HSE06-D3(BJ)//r2SCAN+rVV10 run on amorphous Si3N4 surface with 4.3 NH2 nm⁻² and 4.3 NH nm⁻², reaction [C2H3O2]* + HfI4 → I* + [C2H3O2]HfI3 at a full inhibitor layer of acetic acid (bound by AcOH + NH2* → C2H3O2* + NH3; 4.3 per nm²), 1.16 nm² cell (remark: not checked against measurements; its edge-sharing tetrahedra may be unusually reactive; one patch of a glass that a learned potential made; the slab has a lower form) finished: transition-state energy (relative to the separated reactants) = 1.24 eV, activation barrier (from the adsorbed state) = 2.85 eV, reaction energy (from the separated reactants to the adsorbed products) = -0.05 eV, reaction energy (from the separated reactants to the separated products) = 0.24 eV
optB88-vdW//r2SCAN+rVV10 run on Mo (110), bare, reaction MoO2Cl2 → MoO2Cl* + Cl* at a full inhibitor layer of N,N-dimethylaniline (bound by PhNMe2 → C8H10N* + ½ H2; 2.0 per nm²), 1.54 nm² cell (remark: not checked against measurements; a higher saddle may lie on the way; from a constrained structure, not a true saddle) finished: transition-state energy (relative to the separated reactants) = -1.61 eV, activation barrier (from the adsorbed state) = 1.14 eV
rev-vdW-DF2//r2SCAN+rVV10 run on amorphous SiO2 with 4.1×10¹⁴ OH/cm², reaction O-H* + Hf(OtBu)4 → O-Hf(OtBu)3* + tBuOH (Hf(OtBu)4 = tetrakis(tert-butoxo)hafnium) at a full inhibitor layer of acetic acid (bound by AcOH + OH* → C2H3O2* + H2O; 3.4 per nm²), less one molecule per cell,, 1.45 nm² cell (remark: not checked against measurements; an unconfirmed saddle; one patch of a glass that a learned potential made; the slab has a lower form) finished: transition-state energy (relative to the separated reactants) = -0.55 eV, activation barrier (from the adsorbed state) = 0.37 eV
rev-vdW-DF2//r2SCAN+rVV10 run on W (110), bare, reaction MoOCl4 → MoOCl3* + Cl* at a full inhibitor layer of acetic acid (bound by AcOH → C2H3O2* + ½ H2; 7.4 per nm²), less one molecule per cell,, 1.48 nm² cell (remark: not checked against measurements; the inhibitors move aside, over an unknown barrier; the top may be a constrained point on the way into the layer) finished: transition-state energy (relative to the separated reactants) = -0.47 eV
r2SCAN+rVV10 run on amorphous Al2O3 with 7.2×10¹⁴ OH/cm², reaction [C6H6N]* + Mo(MeCp)(CO)2(NO) → [C6H6N]Mo(MeCp)(CO)(NO)* + CO (Mo(MeCp)(CO)2(NO) = dicarbonyl(methylcyclopentadienyl)(nitrosyl)molybdenum) at a full inhibitor layer of aniline (bound by aniline + OH* → C6H6N* + H2O; 4.5 per nm²), less one molecule per cell,, 1.11 nm² cell (remark: not checked against measurements; an unconfirmed saddle; one patch of a glass that a learned potential made; the slab has a lower form) finished: transition-state energy (relative to the separated reactants) = 1.50 eV, activation barrier (from the adsorbed state) = 2.14 eV
rev-vdW-DF2//r2SCAN+rVV10 run on amorphous Ta2O5 with 4.7 OH per nm², reaction [C4H9O3P]H* + MoCl5 → [C4H9O3P]MoCl4* + HCl at a full inhibitor layer of butylphosphonic acid (bound by BuPO3H2 + OH* → PC4H10O3* + H2O; 4.7 per nm²), less one molecule per cell,, 1.27 nm² cell (remark: not checked against measurements; from a constrained structure, not a true saddle; one patch of a glass that a learned potential made; the products lie above the transition state; the reference layer relaxed to a lower form; the slab has a lower form) finished: transition-state energy (relative to the separated reactants) = -0.52 eV
r2SCAN+rVV10 run on Ru (0001), bare, reaction Hf(NMe2)4 → C8H23HfN4* + H* (by C-H scission; Hf(NMe2)4 = tetrakis(dimethylamido)hafnium) at a full inhibitor layer of methanethiol (bound by MeSH → CH3S* + ½ H2; 6.3 per nm²), less one molecule per cell,, 1.57 nm² cell (remark: not checked against measurements; the inhibitors move aside, over an unknown barrier) finished: transition-state energy (relative to the separated reactants) = 0.09 eV, activation barrier (from the adsorbed state) = 0.86 eV, shift of the transition-state energy by the inhibitor (inhibited less uninhibited surface, each at its best site) = 3.66 eV, reaction energy (from the separated reactants to the adsorbed products) = -0.34 eV
PBE0-D3(BJ) on r2SCAN+rVV10 geometries run on BPSG dielectric containing three boron and two phosphorus atoms per 14 silicon atoms (represented by Si28B6P4O75), reaction P-O + HF → P-F + H-O of one molecule with one P-O bond, at one 1.56 Å bond picked for a low transition state, with the attacked P bonded to 4 O, and the leaving O to 1 P and 1 Si at an angle of 147° to the bond (remark: barely checked against measurements; the glass is a bond-switching model; other bonds change too; probably about 0.2 eV too low, to judge by coupled cluster on molecules; the highest of 3 saddles; the H passes by way of another atom; a higher saddle may lie on the way) finished: transition-state energy (relative to the free gas and the empty glass) = 0.50 eV, activation barrier (from the molecule's lowest state beside the bond) = 0.77 eV
rev-vdW-DF2//r2SCAN+rVV10 run on Cu (111), bare, reaction HfCp(NMe2)3 → Hf(C5H5)(NMe2)2* + NMe2* (HfCp(NMe2)3 = (cyclopentadienyl)tris(dimethylamido)hafnium) at a full inhibitor layer of 1,3-dimethylimidazol-2-ylidene (bound by IMe → C5H7N2* + ½ H2; 3.4 per nm²), 1.48 nm² cell (remark: not checked against measurements; a surface atom is drawn up, over an unknown barrier; from a constrained structure, not a true saddle) finished: transition-state energy (relative to the separated reactants) = 2.65 eV, activation barrier (from the adsorbed state) = 3.35 eV, shift of the transition-state energy by the inhibitor (inhibited less uninhibited surface, each at its best site) = 2.84 eV
PBE0-D3(BJ) on r2SCAN+rVV10 geometries run on hydrogenated amorphous silicon carbonitride (SiCN:H) with 39% H (modelled as Si36N22C28H54), reaction Si-N + HCl → Si-Cl + H-N of one molecule with one Si-N bond, at one 1.79 Å bond picked for a low product and as typical, with the attacked Si bonded to 4 N, and the leaving N to 3 Si at angles of 112° and 127° to the bond (remark: barely checked against measurements; the glass is a bond-switching model; probably about 0.2 eV too low, to judge by coupled cluster on molecules; the highest of 3 saddles; a higher saddle may lie on the way) finished: transition-state energy (relative to the free gas and the empty glass) = 0.45 eV, activation barrier (from the molecule's lowest state beside the bond) = 0.82 eV
r2SCAN+rVV10 run on Si(100)(2×1) with two Cl atoms per dimer (one on each Si), etch step (*Si)2(*SiCl)Si• + COF2(g) → (*Si)2(*SiCl)SiF + COF(g) (the dangling bond taking F from COF2), 1.18 nm² cell (remark: this method missed its lab check on barriers; semilocal DFT tends to lower or remove radicals' barriers) finished: transition-state energy (relative to the separated reactants) = 0.90 eV, reverse barrier (from the adsorbed products) = 1.53 eV
PBE0-D3(BJ) on r2SCAN+rVV10 geometries run on low-k organosilicate glass (SiCOH) with a 2:3 CH3:Si ratio (Si27C18O45H54 supercell), reaction Si-O + NH3 → Si-NH2 + H-O of one molecule with one Si-O bond, at one 1.63 Å bond picked for a low product, with the attacked Si bonded to 3 O and 1 C, and the leaving O to 2 Si at an angle of 138° to the bond (remark: barely checked against measurements; the glass is a bond-switching model; probably about 0.2 eV too low, to judge by coupled cluster on molecules) finished: transition-state energy (relative to the free gas and the empty glass) = 1.04 eV, activation barrier (from the molecule's lowest state beside the bond) = 0.68 eV
HSE06-D3(BJ)//r2SCAN+rVV10 run on amorphous HfO2 with 6.7×10¹⁴ OH/cm², reaction Hf(NMe2)4 → HfC8H24N4(H)* (in which the surface's O-H bond parts, with what it took from the surface in brackets; Hf(NMe2)4 = tetrakis(dimethylamido)hafnium), 1.19 nm² cell (remark: r2SCAN+rVV10 missed its lab check on barriers; from a constrained structure, not a true saddle; one patch of a glass that a learned potential made) finished: transition-state energy (relative to the separated reactants) = -2.47 eV
HSE06-D3(BJ)//r2SCAN+rVV10 run on hydroxylated m-ZrO2(-111), bridging OH coverage 4.5 nm⁻², reaction HfI4 → HfI3* + I*, 1.33 nm² cell (remark: r2SCAN+rVV10 missed its lab check on barriers) finished: transition-state energy (relative to the separated reactants) = -3.66 eV
PBE0-D3(BJ) on r2SCAN+rVV10 geometries run on OSG (SiCOH) with one methyl group per three Si atoms (modeled as Si30C10O55H30), reaction Si-CH3 + NH3 → Si-NH2 + CH4 of one molecule with one Si-CH3 bond, at one 1.83 Å bond picked as typical, with the attacked Si bonded to 3 O and 1 C, and the leaving C to 3 H and 1 Si at angles of 108°, 112° and 113° to the bond (remark: barely checked against measurements; the glass is a bond-switching model; probably about 0.2 eV too low, to judge by coupled cluster on molecules) finished: transition-state energy (relative to the free gas and the empty glass) = 2.11 eV, activation barrier (from the molecule's lowest state beside the bond) = 2.35 eV
optB88-vdW//r2SCAN+rVV10 run on Cu2O(100) with 5.6 bridging OH/nm² (model of native copper oxide), reaction [C6H6N]* + Hf(NMe2)4 → NMe2* + [C6H6N]Hf(NMe2)3 (Hf(NMe2)4 = tetrakis(dimethylamido)hafnium) at a full inhibitor layer of aniline (bound by aniline + OH* → C6H6N* + H2O; 4.2 per nm²), less one molecule per cell,, 1.43 nm² cell (remark: not checked against measurements; a higher saddle may lie on the way; an unconfirmed saddle) finished: transition-state energy (relative to the separated reactants) = 1.33 eV, activation barrier (from the adsorbed state) = 2.50 eV
r2SCAN+rVV10 run on bare TiN(100) slab, reaction Mo(NtBu)2(NMe2)2 → Mo(NtBu)2(NMe2)* + NMe2* (Mo(NtBu)2(NMe2)2 = bis(tert-butylimido)bis(dimethylamido)molybdenum) at a full inhibitor layer of bis(dimethylamino)dimethylsilane (bound by SiMe2(NMe2)2 → SiC4H12N* + C2H6N*; 1.1 per nm²), less one molecule per cell,, 1.78 nm² cell (remark: not checked against measurements; an unconfirmed saddle) finished: transition-state energy (relative to the separated reactants) = -1.90 eV, activation barrier (from the adsorbed state) = 1.70 eV, shift of the transition-state energy by the inhibitor (inhibited less uninhibited surface, each at its best site) = 1.12 eV
RPBE//r2SCAN+rVV10 run on bare Co(0001), reaction C6H17N2Si* + H2 → SiMe2(NMe2)2 + H* at a full inhibitor layer of bis(dimethylamino)dimethylsilane (bound by SiMe2(NMe2)2 → SiC6H17N2* + ½ H2; 0.7 per nm²), 1.47 nm² cell (remark: r2SCAN+rVV10 missed its lab check on layers' densities and losses; a higher saddle may lie on the way) finished: transition-state energy (relative to the separated reactants) = 0.24 eV
PBE0-D3(BJ) on r2SCAN+rVV10 geometries run on P2O5-SiO2 glass with an atomic ratio Si:P of 8:1 (model composition Si32P4O74), reaction Si-O + H2 → Si-H + H-O of one molecule with one Si-O bond, at one 1.62 Å bond picked as typical, with the attacked Si bonded to 4 O, and the leaving O to 2 Si at an angle of 148° to the bond (remark: barely checked against measurements; the glass is a bond-switching model; probably about 0.2 eV too low, to judge by coupled cluster on molecules) finished: transition-state energy (relative to the free gas and the empty glass) = 2.72 eV, activation barrier (from the molecule's lowest state beside the bond) = 2.65 eV
rev-vdW-DF2 on r2SCAN+rVV10 geometries run on amorphous MgSiO3, reaction Si-O + H2O → Si-OH + H-O of one molecule with one Si-O bond, at one 1.61 Å bond picked as typical, with the attacked Si bonded to 4 O, and the leaving O to 1 Si and 3 Mg at angles of 82°, 99° and 113° to the bond (remark: barely checked against measurements; a learned potential made the glass; other bonds change too; probably about 0.2 eV too low, to judge by coupled cluster on molecules; the search is unsure in glasses with a metal; the attacked bond doesn't fully break) finished: transition-state energy (relative to the free gas and the empty glass) = 1.51 eV
r2SCAN on r2SCAN+rVV10 geometries run on a-Si4O5N2, reaction Si-N + HF → Si-F + H-N of one molecule with one Si-N bond, at one 1.73 Å bond picked as typical, with the attacked Si bonded to 2 O and 2 N, and the leaving N to 3 Si at angles of 131° and 131° to the bond (remark: barely checked against measurements; a learned potential made the glass; probably about 0.2 eV too low, to judge by coupled cluster on molecules; the highest of 2 saddles; the attacked bond doesn't fully break; a higher saddle may lie on the way) finished: transition-state energy (relative to the free gas and the empty glass) = 0.91 eV, activation barrier (from the molecule's lowest state beside the bond) = 1.29 eV
optB88-vdW//r2SCAN+rVV10 run on bare C54-TiSi2(001), reaction HfCl4 → HfCl3* + Cl* at a full inhibitor layer of butanethiol (bound by BuSH → C4H9S* + H*; 5.1 per nm²), 1.57 nm² cell (remark: not checked against measurements; an unconfirmed saddle; the inhibitors move aside, over an unknown barrier; the slab has a lower form) finished: transition-state energy (relative to the separated reactants) = 2.01 eV, activation barrier (from the adsorbed state) = 2.57 eV, shift of the transition-state energy by the inhibitor (inhibited less uninhibited surface, each at its best site) = 5.23 eV
r2SCAN+rVV10 run on a-Y2Si2O7, reaction Y-O + H2O → Y-OH + H-O of one molecule with one Y-O bond, at one 2.32 Å bond picked for a low transition state, with the attacked Y bonded to 8 O, and the leaving O to 1 Si and 2 Y at angles of 100° and 163° to the bond (remark: barely checked against measurements; a learned potential made the glass; other bonds change too; probably about 0.2 eV too low, to judge by coupled cluster on molecules; the search is unsure in glasses with a metal; the attacked bond doesn't fully break) finished: transition-state energy (relative to the free gas and the empty glass) = -1.12 eV, activation barrier (from the molecule's lowest state beside the bond) = 0.62 eV
rev-vdW-DF2//r2SCAN+rVV10 run on disordered RuO2 layer on Ru(0001), with 3.8 OH per nm² (a model of ruthenium's native oxide), reaction Hf(NMe2)4 → C8H23HfN4* + H* (by C-H scission; Hf(NMe2)4 = tetrakis(dimethylamido)hafnium) at a full inhibitor layer of acetic acid (bound by AcOH + OH* → C2H3O2* + H2O; 3.8 per nm²), 1.57 nm² cell (remark: not checked against measurements; its electronic state is in doubt; one patch of a glass that a learned potential made) finished: transition-state energy (relative to the separated reactants) = 0.26 eV, activation barrier (from the adsorbed state) = 1.26 eV, shift of the transition-state energy by the inhibitor (inhibited less uninhibited surface, each at its best site) = 1.82 eV